Computed values

r2SCAN predicts that tetragonal La2PbSe4 in I-42d has a r2SCAN electronic dielectric constant of 10.02.
a test of r2SCAN's magnetic order (no splitting calculated) predicts that monoclinic Co2O5S in C2/m has an average altermagnetic splitting ⟨ΔE⟩ from HSE06 of 0.000 eV.
r2SCAN gives cubic BeN2Sc6Zn in Fm-3m a G of 91.7 GPa and a modulus of elasticity in tension of 217 GPa.
PBEsol+DMFT at 600 K gives rhombohedral CCoO3 in R-3c a magnetic-ion share of the DMFT DOS at the gap edge where that share is smaller (0 if gapless or if a wide band sets the gap) of 14 % and an average long-lived magnetic moment of the Co atoms from DMFT of 2.9 μ_B.